| compound | space group | functional | result |
|---|---|---|---|
| Cs2NaAlSb2 | Ibam | r2SCAN+rVV10 shifted to the HSE06 gap | refractive index at 589 nm (along a) 3.30; refractive index at 589 nm (along b) 3.09; refractive index at 589 nm (along c) 3.57 |
| Ba3In2WO9 | P-3m1, No. 164 | r2SCAN shifted to the HSE06 gap | refractive index at 589 nm (across c) 2.12; refractive index at 589 nm (along c) 2.13 |
| NaPrS2 | R-3m, No. 166 | r2SCAN shifted to the HSE06 gap | refractive index at 589 nm (across c) 2.41; refractive index at 589 nm (along c) 2.26 |
| Cs3Sm2TbS6 | C2/m, No. 12 | r2SCAN+rVV10 shifted to the HSE06 gap | refractive index at 589 nm (perpendicular to the ab plane) 2.23; refractive index at 589 nm (along a) 2.32; refractive index at 589 nm (along b) 2.32 |
| Bi2TeSeBr2 | P3m1 | r2SCAN shifted to the HSE06 gap + SOC | refractive index at 589 nm (across c) 3.79; refractive index at 589 nm (along c) 3.42 |
| Ra3Sc2O5F2 | I4/mmm, No. 139 | r2SCAN shifted to the HSE06 gap | refractive index at 589 nm (across c) 1.95; refractive index at 589 nm (along c) 1.93 |
| KAgBr4 | C2/c | r2SCAN+rVV10 shifted to the HSE06 gap | refractive index at 589 nm (along b) 1.94; refractive index at 589 nm (along c) 1.58; refractive index at 589 nm (perpendicular to the bc plane) 3.34 |
| K2U3WO12 | P-1, No. 2 | r2SCAN+U shifted to the HSE06 gap | refractive index at 589 nm (at 31° from c) 1.99; refractive index at 589 nm (at 59° from c) 2.01; refractive index at 589 nm (at 54° from b) 2.01 |
| C30H28B2N2O4 | P-1 | r2SCAN+rVV10 shifted to the HSE06 gap | refractive index at 589 nm (at 30° from a) 1.74; refractive index at 589 nm (at 37° from c) 1.82; refractive index at 589 nm (at 54° from b) 2.11 |
| In2PaBr4Cl2 | C2/m, No. 12 | r2SCAN+rVV10 shifted to the HSE06 gap | refractive index at 589 nm (along c) 1.99; refractive index at 589 nm (along b) 2.01; refractive index at 589 nm (perpendicular to the bc plane) 2.03 |
| Rb2LaNpTe4 | P2/m, No. 10 | r2SCAN+rVV10 shifted to the HSE06 gap | refractive index at 589 nm (perpendicular to the ab plane) 2.52; refractive index at 589 nm (along b) 2.80; refractive index at 589 nm (along a) 3.10 |
| LiGaH4 | Cmcm, No. 63 | r2SCAN shifted to the HSE06 gap | refractive index at 589 nm (along a) 1.77; refractive index at 589 nm (along b) 1.80; refractive index at 589 nm (along c) 1.75 |
| Li3In(PO4)2 | C2/m, No. 12 | r2SCAN shifted to the HSE06 gap | refractive index at 589 nm (at 27° from c) 1.67; refractive index at 589 nm (along b) 1.68; refractive index at 589 nm (at 26° from a) 1.70 |
| Sr3PoO6 | P21/c | r2SCAN shifted to the HSE06 gap | refractive index at 589 nm (nearly perpendicular to the ab plane) 1.94; refractive index at 589 nm (along b) 1.96; refractive index at 589 nm (at 9° from a) 1.96 |
| CsNa2TlI4 | P2/m, No. 10 | r2SCAN+rVV10 shifted to the HSE06 gap | refractive index at 589 nm (at 4° from a) 2.00; refractive index at 589 nm (along b) 2.01; refractive index at 589 nm (nearly perpendicular to the ab plane) 2.08 |
| Sr2TeAt2 | P-3m1, No. 164 | r2SCAN+rVV10 shifted to the HSE06 gap | refractive index at 589 nm (across c) 2.26; refractive index at 589 nm (along c) 2.25 |
| NaMnAs | P4/nmm | r2SCAN shifted to the HSE06 gap | refractive index at 589 nm (across c) 3.70; refractive index at 589 nm (along c) 3.35 |
| Li2CaCeS4 | P2/m | r2SCAN shifted to the HSE06 gap | refractive index at 589 nm (at 52° from a) 2.49; refractive index at 589 nm (along b) 2.64; refractive index at 589 nm (at 32° from c) 2.74 |
| ordered Rb0.5Li0.5SmS2 | Cmcm, No. 63 | r2SCAN+rVV10 shifted to the HSE06 gap | refractive index at 589 nm (along a) 2.41; refractive index at 589 nm (along b) 2.34; refractive index at 589 nm (along c) 2.37 |
| MnV(PO4)2F2 | P-1, No. 2 | r2SCAN+U shifted to the HSE06 gap | refractive index at 589 nm (at 41° from b) 2.03; refractive index at 589 nm (at 50° from c) 2.33; refractive index at 589 nm (at 30° from a) 2.52 |
| AgMg2AlTe4 | I-42m, No. 121 | r2SCAN+rVV10 shifted to the HSE06 gap | refractive index at 589 nm (across c) 2.69; refractive index at 589 nm (along c) 2.64 |
| NaCa3Sb2H | Immm, No. 71 | r2SCAN+rVV10 shifted to the HSE06 gap | refractive index at 589 nm (along a) 3.44; refractive index at 589 nm (along b) 3.24; refractive index at 589 nm (along c) 3.16 |
| V(CO3)2 | C2/c, No. 15 | r2SCAN+U shifted to the HSE06 gap | refractive index at 589 nm (at 26° from a) 1.77; refractive index at 589 nm (along b) 1.94; refractive index at 589 nm (at 43° from c) 2.23 |
| NaAg2AsO4 | I-42m, No. 121 | r2SCAN shifted to the HSE06 gap | refractive index at 589 nm (across c) 1.96; refractive index at 589 nm (along c) 1.97 |
| LiFe(AsO4)(CO3) | P1, No. 1 | r2SCAN+U shifted to the HSE06 gap | refractive index at 589 nm (at 18° from b) 1.83; refractive index at 589 nm (at 28° from a) 2.10; refractive index at 589 nm (at 13° from c) 3.62 |
| Sr2MgUO6 | P21/c, No. 14 | r2SCAN shifted to the HSE06 gap | refractive index at 589 nm (at 13° from c) 1.98; refractive index at 589 nm (along b) 1.98; refractive index at 589 nm (at 22° from a) 1.99 |
| Cd(NH3)2B6O10N2H6 | Fdd2 | r2SCAN+rVV10 shifted to the HSE06 gap | refractive index at 589 nm (along a) 1.64; refractive index at 589 nm (along b) 1.63; refractive index at 589 nm (along c) 1.66 |
| KCuP2O6 | C2/c | r2SCAN shifted to the HSE06 gap | refractive index at 589 nm (along c) 1.59; refractive index at 589 nm (along b) 1.61; refractive index at 589 nm (perpendicular to the bc plane) 1.62 |
| Mg2CrTa2O8 | P-1, No. 2 | r2SCAN+U shifted to the HSE06 gap | refractive index at 589 nm (at 28° from c) 2.03; refractive index at 589 nm (at 17° from a) 2.06; refractive index at 589 nm (at 46° from b) 2.14 |
| KCeS2 | R-3m, No. 166 | r2SCAN+rVV10 shifted to the HSE06 gap | refractive index at 589 nm (across c) 2.12; refractive index at 589 nm (along c) 1.99 |
| RbTlMgCl4 | P21/m, No. 11 | r2SCAN+rVV10 shifted to the HSE06 gap | refractive index at 589 nm (along b) 1.75; refractive index at 589 nm (perpendicular to the bc plane) 1.79; refractive index at 589 nm (along c) 1.80 |
| BaCuScS3 | Cmcm, No. 63 | r2SCAN shifted to the HSE06 gap | refractive index at 589 nm (along a) 2.83; refractive index at 589 nm (along b) 2.65; refractive index at 589 nm (along c) 2.84 |